Calculated properties

amorphous InGaZnO4, reaction In-O + H2O → In-OH + H-O of one molecule with one In-O bond, at one 2.13 Å bond picked for a low transition state, with the attacked In bonded to 5 O, and the leaving O to 1 Ga and 2 In at angles of 94° and 120° to the bond / r2SCAN on r2SCAN+rVV10 geometries (remark: barely checked against measurements; a learned potential made the glass; other bonds change too; probably about 0.2 eV too low, to judge by coupled cluster on molecules; the search is unsure in glasses with a metal; includes the molecule's move from another atom, where it may react more easily; the attacked bond doesn't fully break) / reaction barrier measured from the molecule's most stable state beside the bond: 0.78 eV
amorphous SiO2 with a methylated surface, used as a model of SiOCH, having 2.8 Si-CH3 and 1.4 OH per square nanometer, bis(2,4-dimethylpentadienyl)ruthenium adsorbed on a full inhibitor layer of bis(dimethylamino)dimethylsilane (bound by SiMe2(NMe2)2 + H* → SiC4H12N* + C2H7N; 0.7 per nm²), 1.45 nm² supercell / transition-state theory on optB88-vdW//r2SCAN+rVV10 (remark: not checked against measurements; one patch of a glass that a learned potential made; the slab may have a lower form; with estimated vibrations) / Arrhenius activation energy for molecular desorption (250 °C): 0.87 eV / log10 k_des (k_des in s⁻¹) for desorption of the intact molecule at 150 °C: 8.5 / log10 k_des (k_des in s⁻¹) for desorption of the intact molecule at 250 °C: 10.5 / log10 k_des (k_des in s⁻¹) for desorption of the intact molecule at 350 °C: 11.9